## TiO5S (space group C2/c, #15)
the Bethe-Salpeter equation (on r2SCAN's bands, from G0W0's gap) results
calculated excitation energy of the lowest bright exciton (using the G0W0 quasiparticle gap): 3.65 eV